Computed values

compound  system  functional  remark  result
amorphous multicomponent oxide with In, Ga and Zn cations in a mole ratio of 3:1:1  Ga atom (bonded to 4 O; 2.92 Å from the defect) at interstitial H (charge -1; as a hydroxyl; nearest metals In at 2.7 Å, In at 2.8 Å, In at 2.9 Å, Ga at 2.9 Å and Zn at 3.1 Å)  r2SCAN  such values missed their lab check; a learned potential made the glass; it may ionize in a larger cell; metals trap two of the electrons, and in HSE06 such forms are almost never as stable as charge +1; includes a lasting rearrangement of the glass  ⁷¹Ga quadrupole coupling C_Q (eQV_zz/h) -11.3 MHz; asymmetry ηQ of the quadrupole coupling tensor 0.64
amorphous InGaZnO4 (cooled at 3 K/ps)  Ga atom (bonded to 4 O; 2.95 Å from the defect) at an O vacancy holding two H (charge +2; as one H on metal and a hydroxyl; the missing O was bonded to 2 In and 1 Zn; nearest metals In at 2.1 Å, Zn at 2.1 Å, In at 2.2 Å, Ga at 2.9 Å and Zn at 3.4 Å)  LAK on r2SCAN geometries  such values missed their lab check; a learned potential made the glass  ⁷¹Ga quadrupole coupling C_Q (eQV_zz/h) 16.6 MHz
amorphous Ga2O3  Ga atom (bonded to 5 O; 2.89 Å from the defect) at an O vacancy holding two H (charge +2; as one H on metal and a hydroxyl; the missing O was bonded to 3 Ga; nearest metals Ga at 1.8 Å, Ga at 1.8 Å, Ga at 2.6 Å, Ga at 3.1 Å and Ga at 3.5 Å)  r2SCAN  such values missed their lab check; a learned potential made the glass  ⁷¹Ga quadrupole coupling C_Q (eQV_zz/h) 17.8 MHz; asymmetry ηQ of the quadrupole coupling tensor 0.27
amorphous multicomponent oxide with In, Ga and Zn cations in a mole ratio of 2:2:1  Ga atom (bonded to 4 O at 1.84 to 1.87 Å) (the higher in coupling of 2 such), defect-free, quenched sample 5  LAK on r2SCAN geometries  such values missed their lab check; a learned potential made the glass  ⁷¹Ga quadrupole coupling C_Q (eQV_zz/h) 9.6 MHz
amorphous Ga-Zn-O with Ga:Zn = 5:1  Ga atom (bonded to 5 O; to 4 O without the defect; 2.88 Å from the defect) at interstitial H (charge -1; as a hydroxyl; nearest metals Ga at 2.3 Å, Ga at 2.4 Å, Ga at 2.4 Å, Ga at 2.9 Å and Ga at 3.0 Å)  HSE06 on r2SCAN geometries  such values missed their lab check; a learned potential made the glass; metals trap two of the electrons, and in HSE06 such forms are almost never as stable as charge +1  ⁷¹Ga quadrupole coupling C_Q (eQV_zz/h) -8.7 MHz
amorphous In-Ga oxide (In:Ga = 1:1)  Ga atom (bonded to 4 O; 3.72 Å from the defect) at an O vacancy holding one H (charge +1; as H on metal; the missing O was bonded to 3 In and 1 Ga; nearest metals Ga at 1.8 Å, In at 2.3 Å, In at 2.4 Å, Ga at 3.2 Å and In at 3.3 Å)  r2SCAN  such values missed their lab check; a learned potential made the glass  ⁷¹Ga quadrupole coupling C_Q (eQV_zz/h) 9.5 MHz; asymmetry ηQ of the quadrupole coupling tensor 0.63
amorphous multicomponent oxide with In, Ga and Zn cations in a mole ratio of 1:3:2  Ga atom (bonded to 4 O; 3.34 Å from the defect) at interstitial H (charge +1; as a hydroxyl; nearest metals Zn at 2.4 Å, Ga at 2.4 Å, In at 2.7 Å, Zn at 3.1 Å and In at 3.1 Å)  r2SCAN  such values missed their lab check; a learned potential made the glass  ⁷¹Ga quadrupole coupling C_Q (eQV_zz/h) -20.6 MHz; asymmetry ηQ of the quadrupole coupling tensor 0.87